InGaZnO4 (space group P2/m), Ga on Zn's site next to a vacancy of In, an ordered alloy by PBE0 (remark: Ga_Zn–v_In can rearrange into a lower defect) → (-1/-2) double acceptor level above the valence band 1.64 eV